{"formula": "Sc₆AlSnC₂", "sg": "Fm-3m", "xc": "M06-SX", "remark": "doubtful: it includes the strain energy of another functional's geometry", "ΔE_mix vs. Pm-3m Sc₃AlC and Pm-3m Sc₃SnC [meV/atom]": -17.60}